Simulation summary

A surface Ru atom (bonded to 6 Al and 4 Ru, and to C of the adsorbate; 0.1 Å above the adsorbate-free surface's top heavy atom) beside reacted SiMe3(OMe) (split into C3H9OSi (on Al and Ru) and CH3 (on Al and Ru)) on clean RuAl(110) surface (coverage 1.00 per nm²) was studied in r2SCAN+rVV10 (remark: other products may be lower), where its smallest bonded Ru–Al distance equals 2.57 Å, its longest Ru-Al bond distance equals 2.65 Å, its shortest Ru–Ru bond length equals 2.95 Å, its longest Ru–Ru bond length equals 3.03 Å and its Ru–C bond length to the adsorbate equals 2.27 Å.